First-principles data

crystal, space group, method, remark, density of states within about 0.4 eV of the Fermi level [states/eV per atom], spin polarisation near the Fermi level [%]
LiVSi2O6, #15, r2SCAN, "doubtful: the run may have ended in a false, metastable or unconverged electronic or spin state", 0.275, 100